Calculated properties

one Ne atom on free-standing monolayer h-BN with a triangular 16-atom hole (ten B and six N) whose 12 rim atoms are replaced by O, the relaxed defect's two sides differ, and one is called the upper, in its physisorption well on the upper side | HSE06-D3(BJ) on r²SCAN+rVV10 geometries | computed gap between the filled and empty levels at Γ (in a periodic sheet of 112 atoms) 6.05 eV